Simulation summary

Q: What does r2SCAN give for GaP (space group F-43m) doped with 3.9×10²⁰ cm⁻³ Ge occupying 1.56% of the Ga sublattice (periodically repeated neutral dopants, lattice constants fixed at the undoped r2SCAN values, no SOC) (remark: not checked against measurements; its carriers are neither clearly free nor bound)?
A: The energy of the conduction valley at L relative to the band edge (undoped host) is 0.184 eV and the energy of the conduction valley at Γ relative to the band edge (undoped host) is 0.486 eV.

Q: What does r2SCAN give for GaP (F-43m) with 6.25% of the Ga atoms replaced by Cd (1.5×10²¹ cm⁻³) (periodically repeated neutral dopants, lattice constants fixed at the undoped r2SCAN values, no SOC) (remark: not checked against measurements)?
A: The energy of the conduction valley at L relative to the band edge (undoped host) is 0.186 eV, the change on doping in the energy of the conduction valley at L relative to the band edge is -0.046 eV, the energy of the conduction valley at Γ relative to the band edge (undoped host) is 0.485 eV and the change on doping in the energy of the conduction valley at Γ relative to the band edge is -0.016 eV.